Simulation summary

Task: estimate the ωB97M-V//r²SCAN+rVV10 result for the reaction Y* + SnCl4(g) → [1 Sn in Y's place, with 1 Cl adsorbed]* + YCl3(g) at a top Y atom (originally bonded to 5 O) on bare (111) facet of bixbyite-structured Y<sub>2</sub>O<sub>3</sub> (1.94 nm² surface cell) (remark: not checked against measurements).
Answer: ΔE<sub>rxn</sub> of the conversion -0.73 eV

Task: estimate the RPBE//r²SCAN+rVV10 result for the reaction Si* + 2 B(CH3)3(g) → [2 B in Si's place, with 2 CH3 adsorbed]* + Si(CH3)4(g) at a top Si atom (originally bonded to 4 O) on amorphous SiO<sub>2</sub> with a free OH coverage of 1.4 per nm² (1.45 nm² surface cell) (remark: not checked against measurements; a state may be metastable; another Si also takes a fifth neighbour, which the equation doesn't show; one patch of a glass that a learned potential made; the site is in a strained three-membered ring; the surface is metastable, as it has a lower form).
Answer: ΔE<sub>rxn</sub> of the conversion -1.74 eV

Task: estimate the ωB97M-V//r²SCAN+rVV10 result for the reaction Al* + 2 Zn(CH3)2(g) → [2 Zn in Al's place, with 1 CH3 adsorbed]* + Al(CH3)3(g) at a top Al atom (originally bonded to 3 O) on clean α-Al<sub>2</sub>O<sub>3</sub>(0001) surface (1.37 nm² surface cell) (remark: not checked against measurements).
Answer: ΔE<sub>rxn</sub> of the conversion 1.17 eV